Simulation summary

According to HSE06 on r2SCAN geometries, an O atom (bonded to 2 Ga and 1 Zn; 2.52 Å from the defect) at an O vacancy holding one H (charge -1; as H on metal; the missing O was bonded to 2 In and 1 Zn; nearest metals In at 1.6 Å, In at 1.8 Å, Zn at 2.2 Å, Zn at 2.6 Å and In at 3.4 Å) in amorphous InGaZnO4 of low density (5.24 g/cm³) (remark: such values missed their lab check; a learned potential made the glass; metals trap two of the electrons, and in HSE06 such forms are almost never as stable as charge +1) has a ¹⁷O quadrupole coupling constant (C_Q) of 5.02 MHz.
According to LAK on r2SCAN geometries, an O atom (bonded to 4 In; 2.70 Å from the defect) at an O vacancy holding two H (charge +2; as one H on metal and a hydroxyl; the missing O was bonded to 1 In and 2 Ga; nearest metals In at 1.8 Å, Ga at 1.8 Å, Ga at 2.7 Å, Ga at 2.9 Å and Ga at 3.5 Å) in amorphous In-Ga-O with In:Ga = 3:1 (remark: such values missed their lab check; a learned potential made the glass) has a ¹⁷O quadrupole coupling constant (C_Q) of 1.46 MHz.